1. glassy InGaZnO4, O atom (neighbours Zn at 1.94 Å (which has 4 O), In at 2.07 Å (6 O), In at 2.18 Å (6 O), In at 2.34 Å (6 O); 3.59 Å from the defect) at an O vacancy (charge +2; the missing O was bonded to 2 Ga and 1 Zn; nearest metals Zn at 1.9 Å, Ga at 2.1 Å, Ga at 2.7 Å, In at 3.6 Å and Ga at 3.8 Å): r²SCAN with half a core hole (remark: such values missed their lab check; a learned potential made the glass; includes a lasting rearrangement of the glass) oxygen K-edge absorption threshold shift ΔE relative to the same atom in the absence of the defect -0.39 eV, change in oxygen K-edge X-ray absorption centroid energy from that of the same atom without the defect 0.52 eV